Simulation summary

gas-phase electron–PO2H collision process yielding the P(O)H⁺ fragment ion, a neutral O atom and 2 free electrons; ωB97M-V//ωB97X-D3(BJ) (remark: not checked against measurements); 0 K thermochemical limit for the reaction: 16.02 eV
transition state of the gas-phase reaction Si(CH3)2(N(CH3)2)2 + HOSiH2OSiH2OH → Si(CH3)2(N(CH3)2)(OSiH2OSiH2OH) + HN(CH3)2, singlet path; path: proton relay through the neighboring OH; second reactant: a molecular model of a pair of neighbouring silanols; surface modeled: silica; ωB97X-D3(BJ); absolute value of the imaginary frequency: 231 cm-1; length of the additional N-Si bond between the two reactants: 2.18 Å; MBO of the extra N–Si bond between the two reactants: 0.41; net Hirshfeld charge on the first reactant moiety: 0.40 e
iPrOH adsorbed on bare Ru(0001), intact molecule, surface coverage 0.99 nm^-2; vdW-DF2 (remark: the same calculation in r2SCAN+rVV10 missed its lab check); Ead (negative values indicate attraction to the surface): -0.68 eV
gaseous AlC6Cl2H11O, the monomer of Al2(C6H11O)2Cl4 (C6H11O has SMILES [O-]C1CCCCC1), from the crystal with space group P-1, 1 formula unit per primitive cell; rev-vdW-DF2; permanent electric dipole moment (μ): 2.66 D; lowest harmonic vibrational frequency: 22 cm-1
HfCl2(NH3) + Cl⁻ channel of DEA to gaseous HfCl3(NH3); r2SCAN-D4//ωB97X-D3(BJ) (remark: not checked against measurements); 0 K thermochemical limit for the reaction: 1.92 eV
AlI on Al-terminated γ-TiAl(110); r2SCAN+rVV10//rev-vdW-DF2 (remark: the same calculation in rev-vdW-DF2 missed its lab check; the slab's lower magnetic state isn't used); adsorption energy, with more negative values meaning stronger binding: -2.95 eV; formation energy, ΔE_form, using solid Al, HI gas and H2 gas as references: -2.10 eV
Σ9 (110)/(-7-78)[1-10] asymmetric tilt grain boundary in bcc Ta; r2SCAN (remark: this method missed its lab check; may depend on the cell's size); grain boundary energy per unit area: 1.390 J/m2; BFV (boundary free volume per unit area): 0.18 Å
amorphous 1:3:2 indium-gallium-zinc oxide, O atom (bonded to 1 In and 2 Ga at 1.80 to 2.21 Å), sample 2, generated by quenching, no defect introduced; HSE06 on r2SCAN geometries (remark: such values missed their lab check; a learned potential made the glass); ¹⁷O quadrupolar coupling constant C_Q: 5.75 MHz
Ti(CH3CH(CH3)O)2(NH) adsorbed on N/Ti-terminated TiN(100); r2SCAN+rVV10//rev-vdW-DF2 (remark: the same calculation in rev-vdW-DF2 missed its lab check); formation energy E_f with respect to solid titanium and gaseous CH4, H2O, NH3 and H2: -0.34 eV
O-site N dopant in low-density a-InGaZnO4 (5.24 g/cc), on a threefold-coordinated O site with Ga (1.84, 1.84 Å) and Zn (2.04 Å) neighbors in the pristine host; HSE06 (remark: a learned potential made the glass; not checked against measurements, and a related check on crystals missed; a single hole may be bound too weakly; one site in one model); transition level ε(+1/0) measured down from the CBM: 1.06 eV; transition level ε(0/-1) measured down from the CBM: 0.49 eV; transition level ε(+1/0) measured from the VBM: 1.43 eV; transition level ε(0/-1) measured from the VBM: 2.00 eV
adsorbate-free (111) surface of CoSi2 with Si/Co/Si as its top three atomic layers, C atom (bonded to 3 H and C; one of 3 alike) of intact adsorbed tBuNH2, adsorbed at a surface density of 0.91 × 10¹⁴ per cm²; RPBE ΔSCF on r2SCAN+rVV10 geometries (remark: not checked against measurements; the hole is probably overscreened in this small cell); core-level C 1s binding-energy shift (relative to C bonded to 3 H and C in gaseous tBuNH2, after adding the adsorbate-free surface's work function): -0.19 eV
a-SiOCN (11 at.% H, Si40O40N18C10H14 supercell), reaction Si-O + NH3 → Si-NH2 + H-O of one molecule with one Si-O bond, single representative site, bond length 1.63 Å, bond angle 114° at the leaving O, nearest neighbors 1 O, 2 N and 1 C for the attacked Si and 2 Si for the leaving O; transition-state theory on r2SCAN+rVV10 (remark: not checked against measurements; the glass is a bond-switching model; no tunnelling or back reaction); common logarithm of the preexponential factor A in s⁻¹ (T = 900 °C, zero-point contribution included): 11.9
TiCpCl3 adsorbed on Si-terminated TiSi(210) (axes b < c < a); optB88-vdW//rev-vdW-DF2 (remark: the same calculation in rev-vdW-DF2 missed its lab check on binding energies); harmonic free energy of adsorption at 10 Pa and 200 °C: -0.72 eV; harmonic free energy of adsorption at 10 Pa and 300 °C: -0.43 eV; harmonic free energy of adsorption at 10 Pa and 400 °C: -0.15 eV
a-Si3N4 with 4.3 NH2/nm² and 4.3 NH/nm², reaction Mo(MeCp)(CO)2(NO) → Mo(MeCp)(CO)(NO)* + CO (Mo(MeCp)(CO)2(NO) = dicarbonyl(methylcyclopentadienyl)(nitrosyl)molybdenum) at a full inhibitor layer of acetic acid (bound by AcOH + NH2* → C2H3O2* + NH3; 4.3 per nm²), less one molecule per cell,, cell footprint 1.16 nm², gas pressure set to 10 Pa; transition-state theory on HSE06-D3(BJ)//r2SCAN+rVV10 (remark: not checked against measurements; its edge-sharing tetrahedra may be unusually reactive; one patch of a glass that a learned potential made; the slab has a lower form; with estimated vibrations); log10 of the site-normalised net rate (s⁻¹) at 150 °C, parallel reactions not considered: -15.6; log10 of the site-normalised net rate (s⁻¹) at 250 °C, parallel reactions not considered: -13.0; log10 of the site-normalised net rate (s⁻¹) at 350 °C, parallel reactions not considered: -11.2
fluorinated m-HfO2(-111) with 18.3 F/nm², ligand transfer F* + AlCl3 → Cl* + AlFCl2, which hands Cl to a top Hf atom (originally bonded to 5 F and 3 O), surface area of 1.31 nm² per cell; rev-vdW-DF2//r2SCAN+rVV10 (remark: not checked against measurements; the starting site has a lower form; the surface is metastable, as it has a lower form); E_ads before reaction (negative = bound): -1.09 eV
bare Si(100), with buckled dimers (p(2×2)), one impact of a neutral 5 eV F atom, incident along the normal, on a line that passes 1.79 Å from Si at the top and 0.84 Å from Si 1.4 Å below the top, slab at 0 K, depths below the host's highest atom, negative above it; r2SCAN molecular dynamics (remark: one trajectory, not a mean); depth of the incident particle at 1.2 fs: -2.81 Å; depth of the incident particle at 9.1 fs: -2.18 Å; depth of the incident particle at 16.6 fs: -1.55 Å; depth of the incident particle at 23.6 fs: -0.92 Å; depth of the incident particle at 30.6 fs: -0.30 Å; depth of the incident particle at 32.9 fs: -0.13 Å
amorphous In-Ga-Zn oxide (In:Ga:Zn = 5:1:3), In atom (bonded to 6 O at 2.10 to 2.48 Å), defect-free, quenched sample 4; r2SCAN (remark: such values missed their lab check, which had only other elements; a learned potential made the glass); ¹¹⁵In nuclear quadrupole coupling constant (C_Q): 151 MHz; quadrupole asymmetry parameter η: 0.81
gaseous Pb(OH)2; ωB97M-V//PBE0-D3(BJ); ground-state multiplicity: 1
the aqueous equilibrium [Y(H2O)8]³⁺ + C2H3O2⁻ ⇌ [Y(C2H3O2)(H2O)6]²⁺ + 2 H2O, ligand, in any protonation state: acetate; LC-ωPBE-D3(BJ)/SMD//B3LYP-D4 with no outer waters (remark: the same calculation in ωB97M-V/SMD missed its lab check; the method's mean absolute error on like measurements is 8.8 log units); common logarithm of the equilibrium binding constant at 25 °C: 8.1
Dy2O3 (Ia-3), Ti on Dy's site, on the 8a site with 6 O neighbours at a mean 2.28 Å; r2SCAN; shortest Ti–O bond length, q = -1: 2.26 Å; off-centre displacement of the Ti atom at charge -1: 0.00 Å
non-crystalline Al2O3 carrying 7.2 OH per nm² of surface, O atom (bonded to C) of intact adsorbed CoCp(CO)2, adsorbed at a surface density of 0.90 × 10¹⁴ per cm²; HSE06 ΔSCF on r2SCAN+rVV10 geometries (remark: its lab check passed, but had no case like this; one small patch, and a learned potential made the glass; the surface is metastable, as it has a lower form); binding energy Eb of the oxygen 1s level with respect to the vacuum level of the surface without adsorbates (calibrated to one measured line): 539.22 eV; XPS chemical shift of O 1s from the substrate component: 3.23 eV
cerium-doped tetragonal-phase ZrO2 (P42/nmc), doping level 6.25% of cation sites, fully relaxed, single Zr30Ce2O64 SQS; r2SCAN+rVV10; crystal density: 6.172 g/cc; effective polar optical phonon frequency: 213 cm-1
α-cristobalite SiO2(101) at a single-silanol coverage of 4.9 groups/nm², etch step (*O)3TiF + HF(g) + H2O(g) → (*O)2TiF2···*OH + H2O(g) (HF adding across the Ti-O back bond, with H2O as the proton's relay; Ti in place of the reacting Si atom), simulation cell of 1.63 nm²; rev-vdW-DF2//r2SCAN+rVV10 (remark: not checked against measurements; a lower adsorbed state, with the proton already passed, may exist); E(slab with both reactants co-adsorbed) − E(slab) − ΣE(isolated molecules): -1.43 eV
orthorhombic Al3Ni5 (Cmmm), migration of a lattice Al atom into a neighboring V_Al site, 2b-to-4j atomic jump on the aluminum sublattice, length 2.78 Å, vector (0, -0.28, 0.5) in units of the cell vectors, axes chosen so that a < b; RPBE (remark: not checked against measurements); forward hop barrier: 0.98 eV; energy barrier for the reverse jump: 1.37 eV
the reaction CH2CN* + O* → CHCN* + OH* on Ni(111); RPBE//rev-vdW-DF2; ΔE‡ from the separately adsorbed reactants: 1.42 eV
unsupported (01-12) slab of corundum-type α-Ga2O3 (space group R-3c) containing 8 cation layers, indexed in a 5.0 × 5.0 × 13.4 Å basis, double-sided HF adsorption, 1 per side per 27 Å² cell; LDA on r2SCAN+rVV10 geometries (remark: not checked against measurements; sensitive to the arrangement of H); absolute vacuum-level difference between the two surfaces: 0.00 eV
SrAg2Si2 (I4/mmm), r2SCAN structure; LAK; ⟨vF⟩: 8.93 ×10⁵ m/s
S at the Σ5 (001) twist grain boundary in bcc Mo, one solute atom per 0.99 nm²; PBEsol (remark: the same calculation in r2SCAN missed its lab check); segregation energy at the most stable site, relative to a substitutional site in bulk Mo (negative = favorable segregation): -2.34 eV
NH2(ads) on bare β-phase Mo2N(001), intact molecule, surface coverage 0.69 nm^-2; r2SCAN+rVV10 (remark: this method missed its lab check; the surface is metastable, as it has a lower form); Ead (negative values indicate attraction to the surface): -3.49 eV
gaseous c-C5F10, name: decafluorocyclopentane; ωB97X-D3(BJ); shortest carbon–fluorine bond length: 1.337 Å; length of the longest C–F bond: 1.350 Å; minimum bond length d_min(C–C): 1.552 Å; longest C–C bond distance: 1.578 Å
perovskite SrTiO3 with 1 Ti replaced by Hf in a supercell of 4 formula units, (001)-oriented film under +3% epitaxial strain, P2 symmetry, pseudocubic axes a ≤ b, monodomain at 0 K and fixed strain; LDA (remark: the same calculation in r2SCAN+rVV10 missed its lab check; a very soft mode makes the permittivity uncertain normal to the film; for one orientation of the dopants; the cell is polar, so this may be a frozen ferroelectric's response; its symmetry isn't settled; omits the quantum motion that keeps real SrTiO3 non-polar); smallest principal component of the static permittivity tensor: 41.4; intermediate principal component of the diagonalized static dielectric tensor: 56.0; largest principal static dielectric constant: 175
bare Rh(111), surface Rh atom (bonded to H and 9 Rh, and to 2 B of the adsorbate; 0.1 Å above the adsorbate-free surface's top heavy atom) beside reacted B2H6 (split into B2H5 (on Rh) and H (on Rh)), coverage 1.01 per nm²; r2SCAN on r2SCAN+rVV10 geometries (remark: other products may be lower); ground-state Bader charge of Rh: -0.11 e; q_Bader(Rh) with the core hole (hole charge included): -0.20 e